Simulation summary

Within r2SCAN meta-GGA, the (001) surface of Au2Al [I41/amd] (17.1 Å film) is found to have a density of states within about 0.2 eV of the Fermi energy of 0.273 states/eV per atom. A (11-20) slab of Ir₃Co₄ [R-3m, no. 166] (3.9 Å film) was studied in PBEsol+DMFT, where its largest persistent d-electron local moment in the paramagnet equals 1.296 μ_B, its largest instantaneous d-shell magnetic moment equals 1.802 μ_B and its quasiparticle mass renormalisation equals 2.626.